## tetragonal Ag3Te2 [P4mm]
optB88-vdW results
electronic density of states near the Fermi level (within about 0.2 eV): 0.538 states/eV per atom

## hexagonal NaAgLiSb [P6_3mc], (0001) plane strained biaxially by -0.5%
PET-OMat-S (machine-learned potential) results
remark: without LO-TO splitting
highest optical phonon frequency at Γ: 323 cm⁻¹

## Al2WO6 [P-31m], -1.2% biaxial strain in the (0001) plane
r²SCAN results
perpendicular strain ε⊥ along the (0001) normal: 0.915 %

## Ba2Ca6Zn3Ag [I4mm]
PET-OMAD-S (machine-learned potential) results
B0: 22 GPa

## Sn2CuIn [P4/mmm]
r²SCAN-L results
remark: doubtful
average band velocity magnitude at EF: 9.973 10⁵ m/s

## tetragonal CdZnTe2 [I-42d]
PBEsol+D3(BJ) results
total-energy difference E − E_R3m: -17.43 meV atom⁻¹

## Ca2PdIn [P4/mmm]
PBEsol results
remark: doubtful
average band velocity magnitude at EF: 6.829 10⁵ m/s

## orthorhombic NbWRhCu [Pmm2]
BEEF-vdW results
calculated band gap: 0.00 eV